Nb on Zn's site in MgZnSe2 (P-4m2) (an ordered alloy) was studied in r²SCAN+rVV10, where its minimum Nb–Se interatomic distance in charge state +1 equals 2.57 angstrom, its Δr(Nb) from the lattice site, q = +1 equals 0.01 angstrom, its minimum Nb–Se interatomic distance in charge state 0 equals 2.64 angstrom and its Δr(Nb) from the lattice site, q = 0 equals 0.08 angstrom.